{"compound": "rutile SnO2", "space_group": "P42/mnm", "method": "the RPA on a reaction (on r²SCAN's orbitals)", "average potential for lithium uptake down to 1.5 V in the random phase approximation [V]": 2.00}